DFT results

Tl₂PbCr₂O₈ [R3̄m, #166], hole-type charge carriers
functional: r2SCAN + SOC
thermoelectric power (TEP) at 900 K with doping of 1e+18 per cubic centimetre: 800 μV K⁻¹
thermoelectric power (TEP) at 900 K with doping of 1e+19 per cubic centimetre: 602 μV K⁻¹
thermoelectric power (TEP) at 900 K with doping of 1e+20 per cubic centimetre: 403 μV K⁻¹
thermoelectric power (TEP) at 900 K with doping of 1e+21 per cubic centimetre: 204 μV K⁻¹